Computed values

compound & symmetry & method & remark & average electron effective mass [m_0] \\
\hline
hexagonal SrHOI & P6$_3$mc & SCAN+rVV10 & - & 0.35 \\
KMgVO4 & Cmcm & LDA+U & doubtful & 5.14 \\
rhombohedral YFeB$_2$O$_6$ & R$\bar{3}$ & r²SCAN & not the ground state & 3.42 \\
trigonal CaAg$_2$Te$_2$ & P$\bar{3}$m1 & PBEsol & - & 0.11 \\
triclinic In$_2$Ga$_4$NP$_4$As & P1 & PBEsol & doubtful: the gap is so narrow that the bands may be inverted & 0.05 \\
LaYV2O8 & I-4m2 & revTPSS & - & 1.18 \\
rhombohedral MgY$_2$HfO$_6$ & R3 & PBEsol & - & 0.54 \\
Ag2CdGeS3Se & Cm & r²SCAN & - & 0.14 \\
BaSr2Hf3O9 & P4/mmm & r²SCAN & - & 0.49 \\
hexagonal RbBaSb & P6$_3$/mmc & HSEsol & - & 0.27 \\
GeInSbSe & P3m1 & r2SCAN+rVV10 & doubtful & 0.13 \\
tetragonal KNa$_2$PO$_4$ & I$\bar{4}$2m & r²SCAN & - & 0.50 \\
orthorhombic ZnSnO$_3$ & Amm2 & revTPSS & - & 0.22 \\
rhombohedral ordered Cs$_{1.5}$Na$_{1.5}$As & R$\bar{3}$m & PBEsol & doubtful: the gap is so narrow that the bands may be inverted & 0.13 \\
monoclinic Pb$_2$ZnO$_2$BrCl & Cm & r2SCAN+rVV10 & - & 0.44 \\
cubic LiHfPdAl & F$\bar{4}$3m & r²SCAN & doubtful: two programs disagree under PBEsol & 1.01 \\
YGaAlAs3 & C2221 & HSE06 & - & 0.38 \\
rhombohedral CaB$_2$SiO$_6$ & R$\bar{3}$ & PBEsol & - & 1.74 \\
rhombohedral MgSc$_2$HfO$_6$ & R$\bar{3}$ & HSE06 & - & 2.35 \\
tetragonal Ba$_4$Hf$_3$O$_{10}$ & I4/mmm & r²SCAN & - & 0.52 \\
tetragonal CaMgS$_2$ & P4/mmm & rMGGAC & - & 0.36 \\
rhombohedral ordered Mg$_{0.75}$Zn$_{0.25}$Se & R$\bar{3}$m & PBEsol+D3(BJ) & - & 0.25 \\
tetragonal RbLiWO$_4$ & I$\bar{4}$ & mBJ & - & 4.52 \\
rhombohedral Na$_2$Li$_2$SrP$_2$ & R$\bar{3}$m & PBEsol+D3(BJ) & - & 0.38 \\